Formula & Symmetry & System & Method & Calculated Eg [eV] & lab value \\
\hline
chalcopyrite MgSiN2 & - & +1.6% axial strain along [001] at fixed cross-section & DFT-r2SCAN & 4.0 & unstrained MgSiN2 (Pna21): band gap 5.6 eV (X-ray emission and absorption) \\
MnFe2CoB2 & Cm & under biaxial strain of +1.6% in the (001) plane, other dimensions fixed & DFT-r2SCAN & 0.0 & - \\
InGaPAs & P3m1 & uniaxial strain ε = -3% along [0001] & GW (G0W0@PBE) & 0.6 & - \\
ScInS2Se & P2/m & - & DFT-r2SCAN & 0.3 & - \\